Computed values

r2SCAN gives a Ti substitutional on Zn in ZnAl2O4 spinel (#227) (on 1 of 8 sublattice sites) a computed widest DOS gap near the Fermi level E_F of 4.825 eV and a computed E_gap (HOMO-LUMO) of 0.000 eV.

In the lab, undoped YTiO3 (orthorhombic perovskite, Pnma) shows a band gap of 1.0 eV (Mott gap). r2SCANh gives a Si substitutional on O (4-fold site) in perovskite YTiO3 (#62) (on 1 of 24 sublattice sites) a computed widest DOS gap near the Fermi level E_F of 0.591 eV, a computed E_gap (HOMO-LUMO) of 0.376 eV, a total spin moment per cell of 6 μ_B and a maximum spin magnetic moment on a single atom of 0.709 μ_B.